Sc4GaS6 (Cmcm, #63)
functional: r2SCAN+rVV10
elongation of the Wulff polyhedron: 1.01
flatness of the equilibrium crystal habit: 1.145
dominant facet family's share of the equilibrium crystal shape (ECS) area: 34 %
weighted surface energy of the Wulff shape: 0.67 J/m^2
5 nm particle formation energy: -1.772 eV per atom

Nb3SiC (Cmcm, #63)
functional: DFT (r2SCAN)
elongation of the Wulff polyhedron: 1.27
flatness of the equilibrium crystal habit: 1.01
dominant facet family's share of the equilibrium crystal shape (ECS) area: 58 %
weighted surface energy of the Wulff shape: 2.274 J/m^2
5 nm particle formation energy: -0.434 eV per atom
equilibrium morphology sphericity: 0.89

ZrS (zirconium monosulfide) (P4/nmm, #129)
functional: DFT (r2SCAN)
elongation of the Wulff polyhedron: 1
flatness of the equilibrium crystal habit: 2.03
dominant facet family's share of the equilibrium crystal shape (ECS) area: 50 %
weighted surface energy of the Wulff shape: 0.53 J/m^2
5 nm particle formation energy: -1.568 eV per atom
equilibrium morphology sphericity: 0.76

Ti3Zn3C (Fd-3m)
functional: DFT (r2SCAN)
remark: with most of the surface rearranged
elongation of the Wulff polyhedron: 1
flatness of the equilibrium crystal habit: 1
weighted surface energy of the Wulff shape: 2.048 J/m^2
5 nm particle formation energy: -0.304 eV per atom
equilibrium morphology sphericity: 0.96

CuAu-ordered In0.5Ga0.5Sb
functional: r2SCAN+rVV10
elongation of the Wulff polyhedron: 1.02
flatness of the equilibrium crystal habit: 1
weighted surface energy of the Wulff shape: 0.61 J/m^2
5 nm particle formation energy: -0.034 eV per atom
equilibrium morphology sphericity: 0.94

Mg5Al7O16 (P2/m, #10)
functional: DFT (r2SCAN)
elongation of the Wulff polyhedron: 1
flatness of the equilibrium crystal habit: 1.04
weighted surface energy of the Wulff shape: 1.38 J/m^2
5 nm particle formation energy: -2.997 eV per atom
equilibrium morphology sphericity: 0.88

ScZr2Bi (Cmcm)
functional: r2SCAN+rVV10
elongation of the Wulff polyhedron: 1
flatness of the equilibrium crystal habit: 1.5
dominant facet family's share of the equilibrium crystal shape (ECS) area: 38 %
weighted surface energy of the Wulff shape: 1.30 J/m^2
5 nm particle formation energy: -0.207 eV per atom
equilibrium morphology sphericity: 0.90

ThSe (thorium monoselenide) (Fm-3m, #225)
functional: DFT (r2SCAN)
elongation of the Wulff polyhedron: 1
flatness of the equilibrium crystal habit: 1
dominant facet family's share of the equilibrium crystal shape (ECS) area: 77 %
weighted surface energy of the Wulff shape: 0.79 J/m^2
5 nm particle formation energy: -1.539 eV per atom

NiOsO4 (Cmmm)
functional: DFT (r2SCAN)
remark: with most of the surface rearranged
elongation of the Wulff polyhedron: 1.3
flatness of the equilibrium crystal habit: 1.21
dominant facet family's share of the equilibrium crystal shape (ECS) area: 51 %
weighted surface energy of the Wulff shape: 0.91 J/m^2
5 nm particle formation energy: -1.089 eV per atom
equilibrium morphology sphericity: 0.88

calcite-type GaBO3 (R-3c)
functional: DFT (r2SCAN)
elongation of the Wulff polyhedron: 1
flatness of the equilibrium crystal habit: 1.44
dominant facet family's share of the equilibrium crystal shape (ECS) area: 82 %
weighted surface energy of the Wulff shape: 0.947 J/m^2
5 nm particle formation energy: -2.272 eV per atom
equilibrium morphology sphericity: 0.85

Sc5AsSe4 (Immm, #71)
functional: r2SCAN+rVV10
elongation of the Wulff polyhedron: 1.01
flatness of the equilibrium crystal habit: 1
weighted surface energy of the Wulff shape: 0.708 J/m^2
5 nm particle formation energy: -1.685 eV per atom
equilibrium morphology sphericity: 0.81

Ni2B (dinickel boride) (I4/mcm, #140)
functional: DFT (r2SCAN)
elongation of the Wulff polyhedron: 1
flatness of the equilibrium crystal habit: 1
weighted surface energy of the Wulff shape: 2.464 J/m^2
5 nm particle formation energy: -0.125 eV per atom
equilibrium morphology sphericity: 0.96

V6MoMn (P4/mmm)
functional: DFT (r2SCAN)
elongation of the Wulff polyhedron: 1.06
flatness of the equilibrium crystal habit: 1
weighted surface energy of the Wulff shape: 2.619 J/m^2
5 nm particle formation energy: 0.211 eV per atom

Y5Ge2O12 (C2/m, #12)
functional: DFT (r2SCAN)
elongation of the Wulff polyhedron: 1.17
flatness of the equilibrium crystal habit: 1.13
dominant facet family's share of the equilibrium crystal shape (ECS) area: 42 %
weighted surface energy of the Wulff shape: 1.01 J/m^2
5 nm particle formation energy: -3.042 eV per atom
equilibrium morphology sphericity: 0.89

Hf3B3C (Cmcm, #63)
functional: DFT (r2SCAN)
elongation of the Wulff polyhedron: 1.05
flatness of the equilibrium crystal habit: 1.023
weighted surface energy of the Wulff shape: 2.45 J/m^2
5 nm particle formation energy: -0.739 eV per atom
equilibrium morphology sphericity: 0.87

ordered In0.5Ga0.5O (R-3m, #166)
functional: DFT (r2SCAN)
elongation of the Wulff polyhedron: 1
flatness of the equilibrium crystal habit: 1.88
dominant facet family's share of the equilibrium crystal shape (ECS) area: 33 %
weighted surface energy of the Wulff shape: 0.836 J/m^2
5 nm particle formation energy: -1.551 eV per atom
equilibrium morphology sphericity: 0.86

LaNiSn (Pnma)
functional: r2SCAN+rVV10
elongation of the Wulff polyhedron: 1.11
flatness of the equilibrium crystal habit: 1.01
dominant facet family's share of the equilibrium crystal shape (ECS) area: 34 %
weighted surface energy of the Wulff shape: 1.147 J/m^2
5 nm particle formation energy: -0.469 eV per atom
equilibrium morphology sphericity: 0.94

LaMnSbO (P4/nmm, #129)
functional: r2SCAN+rVV10
elongation of the Wulff polyhedron: 1.05
flatness of the equilibrium crystal habit: 1
weighted surface energy of the Wulff shape: 0.95 J/m^2
5 nm particle formation energy: -1.867 eV per atom
equilibrium morphology sphericity: 0.86
{001} Wulff area fraction: 0.0 %

YMnB (P4/nmm, #129)
functional: r2SCAN+rVV10
elongation of the Wulff polyhedron: 1
flatness of the equilibrium crystal habit: 1.89
dominant facet family's share of the equilibrium crystal shape (ECS) area: 38 %
weighted surface energy of the Wulff shape: 1.60 J/m^2
5 nm particle formation energy: -0.100 eV per atom
equilibrium morphology sphericity: 0.88

Gd3Pd2 (Pbam, #55)
functional: DFT (r2SCAN)
elongation of the Wulff polyhedron: 1.01
flatness of the equilibrium crystal habit: 1.03
weighted surface energy of the Wulff shape: 1.07 J/m^2
5 nm particle formation energy: -0.454 eV per atom
equilibrium morphology sphericity: 0.96

BaPtSb (P-6m2, #187)
functional: r2SCAN+rVV10
elongation of the Wulff polyhedron: 1
flatness of the equilibrium crystal habit: 1
weighted surface energy of the Wulff shape: 0.84 J/m^2
5 nm particle formation energy: -0.877 eV per atom
equilibrium morphology sphericity: 0.95

Zr4Pd2O (Fd-3m, #227)
functional: r2SCAN+rVV10
elongation of the Wulff polyhedron: 1
flatness of the equilibrium crystal habit: 1
weighted surface energy of the Wulff shape: 2.082 J/m^2
5 nm particle formation energy: -0.992 eV per atom
equilibrium morphology sphericity: 0.99

Cs3GaSe3 (P2_1/c, #14)
functional: r2SCAN+rVV10
elongation of the Wulff polyhedron: 1.122
flatness of the equilibrium crystal habit: 1.2
dominant facet family's share of the equilibrium crystal shape (ECS) area: 29 %
weighted surface energy of the Wulff shape: 0.27 J/m^2
5 nm particle formation energy: -1.229 eV per atom
equilibrium morphology sphericity: 0.90

Sc5Hf5Si6 (Amm2, #38)
functional: DFT (r2SCAN)
elongation of the Wulff polyhedron: 1.02
flatness of the equilibrium crystal habit: 1.227
weighted surface energy of the Wulff shape: 1.82 J/m^2
5 nm particle formation energy: -0.519 eV per atom
equilibrium morphology sphericity: 0.95

TiNb6Mo3 (P2_1/m, #11)
functional: DFT (r2SCAN)
elongation of the Wulff polyhedron: 1.01
flatness of the equilibrium crystal habit: 1.01
weighted surface energy of the Wulff shape: 2.53 J/m^2
5 nm particle formation energy: 0.268 eV per atom
equilibrium morphology sphericity: 0.95

Hf2Co2Zn (Immm, #71)
functional: DFT (r2SCAN)
elongation of the Wulff polyhedron: 1.03
flatness of the equilibrium crystal habit: 1.05
dominant facet family's share of the equilibrium crystal shape (ECS) area: 38 %
weighted surface energy of the Wulff shape: 2.128 J/m^2
5 nm particle formation energy: -0.034 eV per atom
equilibrium morphology sphericity: 0.96

kappa-Zr9Mo4O3
functional: DFT (r2SCAN)
elongation of the Wulff polyhedron: 1.21
flatness of the equilibrium crystal habit: 1
dominant facet family's share of the equilibrium crystal shape (ECS) area: 47 %
weighted surface energy of the Wulff shape: 1.926 J/m^2
5 nm particle formation energy: -0.910 eV per atom
equilibrium morphology sphericity: 0.93

CaLa2CoO6 (R-3, #148)
functional: DFT (r2SCAN)
elongation of the Wulff polyhedron: 1
flatness of the equilibrium crystal habit: 1.046
dominant facet family's share of the equilibrium crystal shape (ECS) area: 47 %
weighted surface energy of the Wulff shape: 0.90 J/m^2
5 nm particle formation energy: -2.756 eV per atom
equilibrium morphology sphericity: 0.92

BaIn4 (I4/mmm)
functional: r2SCAN+rVV10
elongation of the Wulff polyhedron: 1.09
flatness of the equilibrium crystal habit: 1
weighted surface energy of the Wulff shape: 0.68 J/m^2
5 nm particle formation energy: -0.356 eV per atom
equilibrium morphology sphericity: 0.94

low-temperature orthorhombic La2NiO4
functional: DFT (r2SCAN)
elongation of the Wulff polyhedron: 1.09
flatness of the equilibrium crystal habit: 1.011
dominant facet family's share of the equilibrium crystal shape (ECS) area: 29 %
weighted surface energy of the Wulff shape: 1.09 J/m^2
5 nm particle formation energy: -2.853 eV per atom
equilibrium morphology sphericity: 0.95

Ba3Ga4O9 (P-1)
functional: DFT (r2SCAN)
elongation of the Wulff polyhedron: 1.12
flatness of the equilibrium crystal habit: 1.2
dominant facet family's share of the equilibrium crystal shape (ECS) area: 18 %
weighted surface energy of the Wulff shape: 0.84 J/m^2
5 nm particle formation energy: -2.414 eV per atom
equilibrium morphology sphericity: 0.922

Zr4SiC2 (Cmcm, #63)
functional: DFT (r2SCAN)
elongation of the Wulff polyhedron: 1.07
flatness of the equilibrium crystal habit: 1.03
dominant facet family's share of the equilibrium crystal shape (ECS) area: 49 %
weighted surface energy of the Wulff shape: 1.922 J/m^2
5 nm particle formation energy: -0.631 eV per atom
equilibrium morphology sphericity: 0.89